Computed values

RhPd2In6 (No. 164), (10-10)-oriented surface, thickness t = 7.8 Å / MS1 / work function 4.14 eV